First-principles data

rhombohedral Al2Ga3P5 (R3m) | DFT (PBEsol) | mh* (harmonic average over directions) 0.260 m0